Calculated properties

[r2SCAN+rVV10] P4/nmm BiOBr(001) on Pnma CaTiO3(010): work of separation = 0.414 J/m², shortest distance across = 2.98 Å, interface dipole = -0.770 eV
[r2SCAN+rVV10 with HSE06 band edges] Pb(110)/single-layer PdSe2 junction (remark: this method failed a lab check: a barrier's change between two contacts, against spectra): electron barrier = 0.648 eV, hole barrier = 1.60 eV
[r2SCAN+rVV10 with HSE06 band edges] Fm-3m NaCl(100) on P-3m1 AgScSe2(10-10): valence offset (film less substrate) = -3.63 eV, conduction offset (film less substrate) = 1.70 eV
[r2SCAN+rVV10] film of NaF(100) [Fm-3m] on OsAl2(001) [I4/mmm], lattice match 2: work of separation = 0.351 J/m², shortest distance across = 1.93 Å, interface dipole = -2.50 eV
[HSE06 with spin-orbit coupling where it matters, at 300 K] ordered ZnSn0.5Ge0.5N2 (Pmn2_1): density-of-states mass of the electrons in HSE06 = 0.17 mₑ
[r2SCAN+rVV10 with HSE06 band edges] Na2O(110) [Fm-3m]/BaCu2O2(001) [I4_1/amd] interface, lattice match 2: valence offset (film less substrate) = -0.827 eV, conduction offset (film less substrate) = 0.181 eV
[r2SCAN+rVV10] SrF2(111) (fluorite type)/Sc(0001) interface (remark: this method failed a lab check: a work of adhesion's change between two substrates): work of separation = 0.720 J/m², work of adhesion (at most twice the metal's surface energy) = 0.717 J/m², contact angle = 121 degrees
[r2SCAN+rVV10] 2L-ZrTe2: normal stiffness = 57.5 GPa/nm, shear stiffness = 21.6 GPa/nm, gap between the layers' outermost nuclei = 3.21 Å
[r2SCAN+rVV10] Sc2Si2O7(111) (thortveitite type)/TiN(001) interface (remark: this method failed a lab check: a work of adhesion's change between two substrates): work of separation = 1.01 J/m², work of adhesion (at most twice the metal's surface energy) = 1.01 J/m², contact angle = 116 degrees
[r2SCAN+rVV10] film of Pt(100) [Fm-3m] on NaCl(100) [Fm-3m], lattice match 2 (remark: this method failed a lab check: work of separation): work of separation = 0.605 J/m²
[r2SCAN+rVV10 with HSE06 band edges] R-3m CdCl2(0001) on R-3c NaNO3(0001): valence offset (film less substrate) = -0.789 eV, conduction offset (film less substrate) = -1.06 eV
[r2SCAN+rVV10] film of ZnO(10-10) [P6_3mc] on TcP3(100) [Pnma]: work of separation = 1.54 J/m², shortest distance across = 1.68 Å, interface dipole = -0.327 eV
[r2SCAN+rVV10] Mo(110) on S-ended Ti2SC(0001) (211 MAX structure): work of separation = 3.18 J/m², work of adhesion (at most twice the metal's surface energy) = 3.18 J/m², contact angle = 93.2 degrees, spacing = 1.91 Å
[r2SCAN+rVV10] film of Ti2O(01-11) [P-3m1] on Li3P(10-10) [P6_3/mmc]: shortest distance across = 1.92 Å, interface dipole = 1.65 eV
[r2SCAN+rVV10 with HSE06 band edges] CsF(110) [Fm-3m]/Ag2SeO4(011) [Fddd] interface: valence offset (film less substrate) = -1.44 eV, conduction offset (film less substrate) = 3.87 eV
[HSE06 + spin-orbit coupling] InAs/Al0.625Ga0.375As0.1875Sb0.8125 interface grown on InP(001): electron barrier from the first layer into the second = 1.13 eV, hole barrier from the first layer into the second = -0.324 eV, calculated first layer's gap = 0.319 eV, calculated second layer's gap = 1.12 eV